Computed values

Task: estimate the DD-r2SCAN result for antisite N on the Si sublattice in β-silicon nitride (most stable geometry for each charge state) (remark: the supercell may bias an open shell's anisotropy; not checked against measurements).
Answer: dE_f/dε for biaxial strain in the (001) plane, tension positive, q = 0 274 meV/%, minimum ∂E_form/∂ε over orientations, uniaxial tension along [100] with lateral relaxation, charge state 0 51 meV/% and strain derivative of the defect formation energy for uniaxial stress along [100] (tensile strain positive), charge state 0, maximum over defect orientations 134 meV/%

Q: What does CCSD(T)//PBE0-D3(BJ) give for the gas-phase reaction Rh(hfac)(CO)2 + H2 → RhH(CO)2 + Hhfac (hfac: hexafluoroacetylacetonato) (remark: not checked against measurements)?
A: The reaction enthalpy at 298 K is 169.2 kJ mol⁻¹.

Q: What does DD-PBE0 on HSE06 geometries give for a S dopant on an O site in IGZO in P2/m (Ga and Zn ordered in rows, charge +3, spin 1/2, on the O site with 3 In and 1 Zn at a mean 2.12 Å, about C1 symmetry, nucleus: In with 6 O at 2.13 to 2.23 Å, 3.42 Å from the atom with the most spin) (remark: this charge is never the stable one; the isotropic part lacks core polarization)?
A: The isotropic part of the ¹¹⁵In hyperfine interaction is -55.2 MHz and the axial hyperfine parameter b for indium-115 (with A∥ = a + 2b) is -1.32 MHz.

Task: estimate the r2SCAN+rVV10 result for polar orthorhombic (Pca21) Hf0.5Zr0.5O2 with Ge on 6.25% of the cation sites and uncompensated vacancies on 3.12% of the O sites (stress-free, one quasi-random Hf15Zr15Ge2O62 cell, uniform polarization reversal with oxygen crossing the cation planes, through Pbcm).
Answer: mean anion shift relative to the cation sublattice 0.753 Å and effective anion charge averaged over the switching path -2.07 e

Task: estimate the LDA on r2SCAN+rVV10 geometries result for the Ru/o-Hf0.5Zr0.5O2/Ru stack in short circuit ((111)-oriented Pca2_1 film, (0001)-oriented metal) (abrupt monodomain MFM stack, ordered alloy of 6 cation layers, hcp Ru strained to the ferroelectric, 1/2 additional N per terminal cation at the top electrode, P taken relative to cubic fluorite and pointing toward that electrode) (remark: not checked against measurements).
Answer: ΔΦ_Bn (top interface, vs. stoichiometric interface) 0.14 eV

Q: What does HSE06 on r2SCAN geometries give for a Zn atom (bonded to 4 O at 1.90 to 2.02 Å) in amorphous gallium zinc oxide with an atomic Ga:Zn ratio of 1:5 (defect-free, melt-quenched sample 1) (remark: such values missed their lab check; a learned potential made the glass)?
A: The ⁶⁷Zn C_Q is 18.1 MHz.

Q: What does transition-state theory on optB88-vdW//r2SCAN+rVV10 give for the reaction Ru(tmm)(CO)3 → Ru(tmm)(CO)2* + CO* (Ru(tmm)(CO)3 = tricarbonyl(trimethylenemethane)ruthenium) at a full inhibitor layer of aniline (bound by aniline → aniline*; 1.8 per nm²) on Pt (111), bare (supercell area 1.67 nm², p_gas = 10 Pa) (remark: not checked against measurements; from a constrained structure, not a true saddle; the inhibitors move aside, over an unknown barrier; the top may be a constrained point on the way into the layer; with estimated vibrations)?
A: The log10(r_net / s⁻¹) per site at 150 °C, competing reactions neglected is -1.0, the log10(r_net / s⁻¹) per site at 250 °C, competing reactions neglected is -1.1 and the log10(r_net / s⁻¹) per site at 350 °C, competing reactions neglected is -1.2.

Q: What does GGA-PBEsol give for Rh3Si2Y in P6/mmm (r2SCAN-optimized geometry)?
A: The ⟨v_F⟩ is 8.06 ×10⁵ m/s.

Q: What does GGA-PBEsol give for Al2Ca3Si2 in Immm (r2SCAN-optimized geometry with lattice parameters a < b < c)?
A: The ballistic conductance per unit area across the (111) plane is 0.258 ×10¹⁵ S/m².

Q: What does rev-vdW-DF2 give for an ordered monolayer of the alkyne C10H18 (R-C≡CH → RCC* + ½ H2, R = octyl) on bare (110)-oriented molybdenum surface (Γ = 4.77 molecules nm⁻², 1/cell) (remark: this kind of calculation missed its lab check)?
A: The SAM thickness (uncoated surface's top atom to molecules' top atom, H atoms excluded) is 10.2 Å.

Q: What does HISS give for nitrogen substituting for oxygen in amorphous indium gallium oxide with In:Ga = 1:2 (O site originally coordinated by three Ga at 1.87, 1.88 and 2.04 Å, Fermi level at the CBM, relative to ½N2 and ½O2) (remark: a learned potential made the glass; not checked against measurements, and a related check on crystals missed; one site in one model)?
A: The defect formation energy E^f[X^q] for q = +1 is 5.66 eV and the defect formation energy E^f[X^q] for q = -1 is 3.27 eV.

Q: What does RPBE give for a Pt adatom on Ta(110) (no reaction with the surface) (remark: the same calculation in r2SCAN+rVV10 missed its lab check)?
A: The single-atom adsorption strength relative to the gas-phase atom (higher = more strongly bound) is 6.52 eV.

Q: What does rev-vdW-DF2//r2SCAN+rVV10 give for the etch step (*Si)SiCl3 + Cl(g) → *Si• + SiCl4(g) (Cl• breaking the last Si-Si back bond) on Si(111) whose top-layer Si atoms each carry one H (lateral cell area of 1.15 nm²) (remark: r2SCAN+rVV10 missed its lab check on barriers; a barrierless path may exist; a lower path may exist; semilocal DFT tends to lower or remove radicals' barriers; the saddle covers only part of the step; the saddle may be that of another motion; without the halogen atom's spin-orbit coupling)?
A: The transition state energy with respect to the separated reactants is -0.45 eV.

Task: estimate the LDA on r2SCAN+rVV10 geometries result for a slab model of the tetragonal HfO2 (001) surface (P42/nmc, free-standing, 8 cation layers) (3.6 × 3.6 × 5.2 Å cell setting, bare surfaces, lateral lattice parameters relaxed, areas from the unrelaxed slab) (remark: not checked against measurements).
Answer: E_rel of the parent crystal (reference: bulk monoclinic P21/c) 114.6 meV per cation

Q: What does RPBE//rev-vdW-DF2 give for BBr3(ads) on W(110) (remark: the same calculation in rev-vdW-DF2 missed its lab check; some starts fell apart, so it may be short-lived)?
A: The ΔE_ads (negative for stable adsorption) is 0.09 eV and the formation energy w.r.t. HBr(g) + BH3(g) + H2(g) is -1.76 eV.

Task: estimate the RPBE on rescaled rev-vdW-DF2 geometries result for Co/Si-terminated CoSi(100) with one Si atom in the outermost plane replaced by I (iodine relaxes away from the ideal site) (remark: the same calculation in rev-vdW-DF2 missed its lab check on pure metals).
Answer: energy change on moving the impurity to this site from an equivalent site 4.4 Å below the surface -5.73 eV

Q: What does r2SCAN+rVV10 give for HfCp2Cl2 adsorbed on amorphous SiO2 with 4.1 F per nm² (intact molecule, surface coverage 0.69 nm^-2) (remark: one small patch, and a learned potential made the glass; the surface is metastable, as it has a lower form)?
A: The shortest adsorbate-surface Cl(ads)···Si(surf) contact (non-bonded) is 3.53 Å, the largest change in d(Hf–Cl) from the free to the adsorbed molecule is 0.021 Å, the largest change in d(Hf–C) from the free to the adsorbed molecule is -0.019 Å and the largest Δr(C–C) upon adsorption is -0.010 Å.

Task: estimate the HSE result for Mg on Ga's site next to a vacancy of N in wurtzite GaN in P63mc (charge +1, spin 1/2, about Cs symmetry, nucleus: Ga with 4 N at 1.93 to 2.00 Å, 5.29 Å from the atom with the most spin, mean of 2 alike) (remark: this charge is never the stable one).
Answer: ⁶⁹Ga quadrupole coupling constant 16.7 MHz, asymmetry parameter of the electric-field-gradient (EFG) tensor 0.39, integrated spin magnetization in the atom's Voronoi volume 0.003 electrons, s-orbital spin population in the atom's PAW sphere 0.001 electrons, PAW-sphere p spin population of the atom 0.002 electrons and d contribution to the site's PAW-sphere spin magnetisation 0.001 electrons

Q: What does RPBE//r2SCAN+rVV10 give for the hydroxylated (010) face of beta-Ga2O3, originally bearing 5.8 terminal and 5.8 bridging OH per square nanometer, of which 5.8 per square nanometer are replaced by bromine (lateral cell area of 1.37 nm²)?
A: The shift of the vacuum level from the unmodified surface, relative to the potential deep in the slab is 1.10 eV.

Q: What does r2SCAN on r2SCAN+rVV10 geometries give for an O atom (bonded to O, and to Al of the surface; one of 2 alike) of intact adsorbed O3 on bare (111)-oriented aluminum surface (coverage 0.91 × 10¹⁴ cm⁻²) (remark: at best metastable, as a reacted form is lower)?
A: The Bader atomic charge q(O) in the electronic ground state is -0.75 e, the O Bader charge (core-hole state, incl. hole charge) is -0.56 e and the adsorbate Bader electron gain in the core-hole state (overstates charge transfer) is 0.79.

Task: estimate the DD-RSH-CAM result for interstitial Cu in cubic Sc2O3 in Ia-3 (remark: the guest may have taken a host atom's site; this charge state isn't settled).
Answer: d_NN(Cu–O) at q = -1 1.96 Å

Task: estimate the r2SCAN+rVV10 result for one Pt atom on a free-standing octahedral (1T) TiS2 monolayer missing one S atom from its upper face (at the top of the penetration barrier).
Answer: height above the mid-plane of the sheet 0.16 Å, q_Bader(Pt) -0.50 e, minimum Pt–Ti distance 2.41 Å, minimum Pt–S distance 2.46 Å and energy cost of deforming the sheet 0.87 eV

Q: What does PBEsol on HSE06 geometries give for a Si vacancy in sinoite (disilicon dinitride oxide) (charge -1, spin 1/2, about C1 symmetry, nucleus: Si with 1 O at 1.63 Å and 3 N at 1.72 to 1.73 Å, 3.7 Å from the atom with the most spin) (remark: this charge is never the stable one; the isotropic part lacks core polarization)?
A: The isotropic HFCC of ²⁹Si is 1.84 MHz and the A_dip(²⁹Si) (A∥ = A_iso + 2A_dip) is 0.23 MHz.

Q: What does rev-vdW-DF2 give for the reaction cyclo[CH(SiCl2)CHCHCHCH]* → (Cp)* + SiCl2* on Si-terminated MnP-type RhSi(011) (axes b < a < c) (remark: this method missed its lab check)?
A: The forward barrier E_a,fwd, referenced to the adsorbed reactant is 0.96 eV.